Ge on C's site in 3C-SiC (F-43m) (neutral, 1e20 defects/cm³) was studied in HSE06 (partly with r2SCAN force constants) + T-matrix and Boltzmann transport (remark: the same calculation in r2SCAN missed its lab check), where its mean defect-induced phonon scattering rate at 2 THz equals 0.48 ns⁻¹, its mean defect-induced phonon scattering rate at 3 THz equals 3.9 ns⁻¹, its mean defect-induced phonon scattering rate at 4 THz equals 32 ns⁻¹, its mean defect-induced phonon scattering rate at 6 THz equals 240 ns⁻¹, its mean defect-induced phonon scattering rate at 8 THz equals 110 ns⁻¹ and its mean defect-induced phonon scattering rate at 12 THz equals 97 ns⁻¹.